HISS run on Heusler GdInPd₂ finished: calculated VBM–CBM gap = 0.00 eV
HSE12s run on Au₂Sn (101) surface (I4/mmm), 13.6-Å-thick slab finished: calculated VBM–CBM gap = 0.00 eV
r2SCAN run on Cu₇Pt₃ (010) surface (C2/m), 3.7-Å-thick slab finished: calculated VBM–CBM gap = 0.00 eV
HISS run on AgF₄Sc (110) surface (P2₁/c), 9.7-Å-thick slab finished: calculated VBM–CBM gap = 5.13 eV
HISS+SOC run on Ag₃CaIn (100) surface (I4mm), 4.1-Å-thick slab finished: calculated VBM–CBM gap = 0.00 eV
HISS run on Hf2TiMoN2 (Amm2), (010) surface, 14.9 Å film finished: calculated VBM–CBM gap = 0.00 eV
evGW0@r²SCAN run on barium nickelate (P6₃mc) finished: calculated VBM–CBM gap = 3.38 eV
HSE06 run on AgBaSn (100) surface (P4/nmm), 9.7-Å-thick slab finished: calculated VBM–CBM gap = 0.00 eV
r2SCAN run on MgS2 (R-3m), (11-20) surface, 7.9 Å film finished: calculated VBM–CBM gap = 1.57 eV
HSE06 run on GaPd₂Sr₂ (C2/c) finished: calculated VBM–CBM gap = 0.00 eV
HSEsol run on Pt2Pd8Bi (C2/m), (100) surface, 6.9 Å film finished: calculated VBM–CBM gap = 0.00 eV
r²SCAN-L run on SSe₇Sn₂Ti₂ (Cm) finished: calculated VBM–CBM gap = 0.00 eV
HSE06 run on Ru₄Ti₅W (101) surface (P4/mmm), 9.0-Å-thick slab finished: calculated VBM–CBM gap = 0.00 eV
HISS+SOC run on BiLi₉Sb₂ (001) surface (Immm), 6.9-Å-thick slab finished: calculated VBM–CBM gap = 0.84 eV
AM05 run on BiIn₂LaO₆ (Pmn2₁) finished: calculated VBM–CBM gap = 2.76 eV
vdW-DF2 run on rock-salt MgSe (Fm-3m) finished: calculated VBM–CBM gap = 1.63 eV [observed: MgSe (zincblende, F-43m): band gap 4.0 eV]